{"formula": "amorphous In-Ga-Zn-O (In:Ga:Zn = 10:1:1)", "case": "In atom (bonded to 5 O; 3.58 Å from the defect) at an O vacancy (charge +2; the missing O was bonded to 2 In and 1 Zn; nearest metals Zn at 2.2 Å, In at 2.3 Å, In at 2.9 Å, Ga at 3.0 Å and In at 3.6 Å)", "xc": "LAK on r²SCAN geometries", "remark": "such values missed their lab check, which had only other elements; a learned potential made the glass", "¹¹⁵In quadrupolar coupling constant C_Q [MHz]": -165}
{"formula": "gaseous Cp", "case": "name: cyclopentadienyl radical", "xc": "binary-encounter-Bethe (BEB) theory on Hartree-Fock orbitals with an ωB97M-V threshold", "remark": "not checked against measurements", "σ_ion (total, electron impact, 10 eV) [Å²]": 0.353}
{"formula": "atomic H adsorbed on Al/Rh-terminated RhAl(110) precovered with 4.9 AlCl per nm²", "case": "slab cell with a surface area of 1.01 nm²", "xc": "rev-vdW-DF2", "total net Bader charge summed over the adsorbate atoms [e]": -0.32, "ΔΦ (after minus before adsorption) [eV]": -0.07, "highest harmonic vibrational frequency of the adsorbate [cm^-1]": 1076}
{"formula": "Ru(0001) fully covered with fcc-site H", "case": "F atom (bonded to C) of intact adsorbed CF, surface coverage 0.99 nm⁻²", "xc": "r²SCAN ΔSCF on r²SCAN+rVV10 geometries", "remark": "not checked against measurements; at best metastable, as a reacted form is lower; a bond of the surface opens", "BE(F 1s) + Φ(adsorbate-free surface) − BE(F 1s, F bonded to H in HF gas) [eV]": -3.38, "F 1s BE shift, initial-state part (adsorbate-free surface WF added, reference: F bonded to H in gas-phase HF) [eV]": 1.62, "F 1s BE shift due to final-state effects, referenced to F bound to H in HF vapor (WF of the adsorbate-free surface added to the BE) [eV]": -5.00}
{"formula": "zinc-blende GaAs", "sg": "F-43m", "case": "Ga on As's site next to S on As's site, charge +1, spin 1, about Cs symmetry, nucleus: As with 4 Ga at 2.45 to 2.47 Å, 4.01 Å from the atom with the most spin, mean of 2 alike", "xc": "PBEsol on HSE06 geometries", "remark": "the ground state is unsure; the isotropic part lacks core polarization; in a test radical the isotropic part was over 25% off the all-electron value", "isotropic hyperfine coupling to arsenic-75 [MHz]": 13.8, "⁷⁵As anisotropic hyperfine constant b (A∥ = a + 2b) [MHz]": 10.7}
{"formula": "near-interface V_Ga for SiO2 on polar-face GaN", "case": "GaN side of interface 1, the Ga-face (0001) of GaN facing SiO2, 5.9 Å in, 4 N neighbours", "xc": "HISS", "remark": "one site in one model; the same calculation in HSE06 missed its lab check", "(0/-1) charge transition level above the VBM of GaN [eV]": 1.61}
{"formula": "AlN (0001) face bearing NH3 on one in four first-layer Al atoms and NH2 on all the others, once it has adsorbed 2.0 HF/nm²", "case": "1.00 nm² slab cell", "xc": "HSE06//r²SCAN+rVV10", "remark": "the polar slab has an unscreened field", "E_VBM − E_vac for the upper half of the slab [eV]": -5.44, "lowest empty level of the top half of the slab, measured from vacuum [eV]": -0.78}
{"formula": "α-cristobalite SiO2(101) with 4.9 single silanols per nm²", "case": "reaction O-GaCl2* + H2O → O-GaCl(OH)* + HCl (co-reactant's ligand exchange; following O-H* + GaCl3 → O-GaCl2* + HCl; the grafted Ga is bonded to one O and one OH of the surface), 1.63 nm² cell", "xc": "transition-state theory on RPBE//r²SCAN+rVV10", "remark": "r2SCAN+rVV10 missed its lab check on barriers; a higher saddle may lie on the way", "log10 k for the surface reaction of the adsorbed reactant (k in s⁻¹, 400 °C)": 2.6}